Calculated properties

Compound  Symmetry  Functional  Volume [Å³ per atom]
B7N3P3As  Imm2  PBEsol  9